Simulation summary

## SrY2Ni4Ga2 in C2/m, (110) surface, 7.6 Å film
r2SCAN+rVV10 results
vacuum work function: 3.43 eV

## clinopyroxene MgGeO₃, Ni-for-Mg substitution (site 1 of 2), 1/8 substitution
DFT-PBEsol results
energy of substitution: 4.68 eV

## AlCuTi₄ in P4/mmm, no. 123, neutral Cu on the Ti site (next to 4 Al and 8 Ti), 24-atom simulation cell
vdW-DF results
remark: doubtful: the average over energy may be far from the value at the Fermi level itself, and can even change the other way
electronic density of states near the Fermi level (within about 0.4 eV): 0.951 states/eV per atom

## Ni₂Co₇Hf₃ in C2/m, no. 12, neutral missing Hf atom (20-fold site), supercell size: 36 atoms, reference: pure elements
DFT-PBEsol results
defect formation enthalpy ΔHf: 5.19 eV

## Bi₃Sn₃Cu₅Au in P3m1, no. 156
hybrid DFT (HSE06) results
electronic density of states near the Fermi level (within about 0.4 eV): 0.346 states/eV per atom

## NaCN₄H₃O in Pmma, no. 51, ultrathin sheet, 2-layer
HSE06+D3 results
calculated direct band gap: 6.099 eV

## Bi₂Sc₂Sr₂S(100) surface in I4/mmm, no. 139, d_slab = 7.3 Å
DFT-PBEsol results
electronic density of states near the Fermi level (within about 0.2 eV): 0.861 states/eV per atom

## spinel ZnSc₂O₄
hybrid DFT (HSE06) results
calculated widest band gap in the vicinity of the Fermi level: 4.893 eV
calculated energy separation between the highest filled and lowest empty states: 4.893 eV

## ZrSnSe4, Ga substituting for Sn in a sheet, 16.7% Ga
DFT (r2SCAN) results
height difference Δz between the highest and lowest atoms: 3.542 Å
per-atom area change ΔA/A0: -0.856 %

## Pd4Ag in Immm, (001) surface, 20.8 Å film
EAM (force field) results
surface energy per unit area: 1.90 J/m^2

## BaAsF(001) surface in Cmcm, no. 63, d_slab = 10.7 Å
DFT-PBEsol results
remark: doubtful
vacuum work function: 2.92 eV

## K₂RbCsOI₂ in I4mm, no. 107, neutral missing Rb atom, 35-atom simulation cell
HLE16 results
net spin magnetisation per cell: 0.999 μ_B
max. atomic spin moment ms: 0.470 μ_B